## β-Si3N4 [P63/m], chromium atom occupying a silicon lattice site, charge -1, spin 3/2, about Cs symmetry, nucleus: Cr with 4 N at 1.89 to 1.91 Å, part of the defect and with the most spin
DD-PBE0 on HSE06 geometries results
site spin magnetisation (Voronoi-cell integration): 2.716 electrons

## Ta3N5 [Cmcm], Ti on Ta's site, on the 4c site with 6 N neighbours at a mean 2.08 Å, with chemical potentials relative to the elements of -3.09 eV for Ti and -1.68 eV for Ta
r²SCAN with HSE06 band edges results
remark: the defect may not keep this charge in a larger cell; not checked against measurements
E_f(q = -2, EF = E_VBM): 5.60 eV

## ZrSi2(021) slab with one Mo atom substituted at the Zr site 4.6 Å below its Si-terminated surface, axes c < a < b
rev-vdW-DF2 results
Mo z-coordinate relative to the top atoms of the clean slab (positive towards vacuum): -4.66 Å
Mo displacement from the ideal lattice site: 0.08 Å
d_min(Mo–Si): 2.63 Å
Bader net atomic charge Q(Mo): 0.32 e
maximum host-atom displacement: 0.10 Å

## zinc blende ZnO with Li on 4.17% of the cation sites and In on 4.17% of the cation sites, stress-free, one quasi-random Zn44Li2In2O48 cell
HSE06 on r²SCAN+rVV10 geometries results
remark: this method missed its lab check
calculated band gap (counting any defect levels): 2.10 eV

## uncovered (110) face of molybdenum, surface Mo atom (bonded to 10 Mo, and to C and O of the adsorbate; 0.1 Å above the adsorbate-free surface's top heavy atom; one of 6 alike) beside the adsorbed product of the step W(CO)5* → W(CO)4* + CO* (earlier: W(CO)6 dissociates at its bond to CO), adsorption density 0.89 nm⁻²
r²SCAN+rVV10 results
remark: the product may have lower forms
d_min(Mo–Mo): 2.57 Å
maximum bond distance r_max(Mo–Mo): 3.24 Å
Mo(surface)-C(adsorbate) bond distance: 2.34 Å
Mo(surface)-O(adsorbate) bond distance: 2.40 Å

## C atom in an interstitial site at the Σ11 (113) symmetric tilt grain boundary with tilt axis [1-10] in fluorite NiSi2, ground-state interstitial site, Γ = 1/0.72 atoms/nm²
r²SCAN results
remark: not checked against measurements
segregation energy, E_seg, with the solute at an interstitial site in bulk NiSi2 as reference (negative for attraction): -2.16 eV

## OH-terminated a-SiO2, 4.1 OH/nm², etch step (*O)SiF3 + HF(g) → *OH + SiF4(g) (HF breaking the last Si-O back bond, with a neighbouring group of the surface as the proton's relay; once the site has reacted with 2 HF), Si site, starting bonds (Å): F 1.56, F 1.57, F 1.57, O 1.60, cell 1.45 nm²
RPBE//r²SCAN+rVV10 results
remark: not checked against measurements; one patch of a glass that a learned potential made; one site of one small amorphous model; the surface is metastable, as it has a lower form
E_ads of the reactant prior to reaction (more negative = stronger binding): -0.23 eV
net reaction energy including product desorption, relative to the separated reactants: -0.48 eV
ΔE from separated reactants to adsorbed products, prior to desorption: -0.23 eV
desorption energy of the product molecule: -0.25 eV

## bare m-WO3(001) surface, ordered monolayer of the thiol C8H18S (R-SH → RS* + H*, R = octyl, H* on a surface anion)
r²SCAN+rVV10 on rev-vdW-DF2 geometries results
remark: this kind of calculation missed its lab check; at one density or more, protons moved, so the layer isn't quite the equation's product
surface coverage giving the lowest energy per molecule, out of 1.84 and 3.69: 3.69 molecules/nm²